Simulation summary

Crystal	Symmetry	Method	Voigt–Reuss–Hill shear modulus [GPa]	Young's modulus (Voigt–Reuss–Hill average) [GPa]	c11 [GPa]	c12 [GPa]	c13 [GPa]	c33 [GPa]
LaAgOSe	P4/nmm	MACE-MPA-0 (machine-learned potential)	31.50	81.92	134.5	49.76	46.90	80.26